Computed values

crystal, space group, case, theory, remark, result
SnGeO3, R-3, electron carriers, r²SCAN + spin-orbit coupling, -, Seebeck coefficient at 600 K (doping 1e+18 per cm³) -699 μV/K; Seebeck coefficient at 600 K (doping 1e+19 per cm³) -501 μV/K; Seebeck coefficient at 600 K (doping 1e+20 per cm³) -303 μV/K; Seebeck coefficient at 600 K (doping 1e+21 per cm³) -111 μV/K
Ca8P5Cl, I-4, at 300 K, r2SCAN, -, lattice thermal conductivity within one 100 nm grain (a) 1.6 W/(m K); lattice thermal conductivity within one 100 nm grain (b) 1.6 W/(m K); lattice thermal conductivity within one 100 nm grain (c) 1.8 W/(m K)
NaCu(SO4)F, C2/c, -, r2SCAN, -, mean phonon frequency (Na) 149 cm-1; mean phonon frequency (Cu) 205 cm-1; mean phonon frequency (S) 673 cm-1; mean phonon frequency (O) 506 cm-1; mean phonon frequency (F) 324 cm-1
Ni3P (trinickel phosphide), Cmcm, -, r2SCAN, without LO-TO splitting, highest zone-center phonon frequency 434 cm⁻¹